4H-SiC (P6_3mc), V_Si-N_C complex, 4H polytype, charge 0, spin 3/2, on the hexagonal site of C and the quasi-cubic site of Si, about Cs symmetry, nucleus: C with 4 Si at 1.88 to 1.91 Å, 2.92 Å from the atom with the most spin, mean of 2 alike
functional: DD-PBE0 on HSE06 geometries
remark: a state with opposed spins is lower; not HSE06's ground state
carbon-13 contact hyperfine coupling: 6.73 MHz
anisotropic ¹³C HFC A_aniso (A∥ = A_iso + 2A_aniso): 1.65 MHz
spin-up minus spin-down electron count in the atom's Voronoi cell: 0.045 electrons